{"compound": "alabandite (MnS)", "system": "(001)-oriented surface, 10.2 Å thick film", "method": "SevenNet-l3i5 (machine-learned potential)", "remark": "not the ground state", "γ_surf [J/m^2]": 0.21}
{"compound": "BPS4", "space_group": "I-4", "system": "(100) surface, 5.3 Å film", "method": "r²SCAN", "γ_surf [J/m^2]": 0.50}